First-principles data

N6 Ti5 Zr1 in C2/m was studied in PET-OMat-S (machine-learned potential), where its frequency of the lowest Γ-point optical mode (negative values denote imaginary frequencies) equals 141.0 1/cm.

Experiment gives ZrC (Fm-3m) a = 4.689 Å (NaCl type). rock-salt ZrC was studied in DFT (PBEsol), where its lattice parameter along the a axis equals 4.664 Å.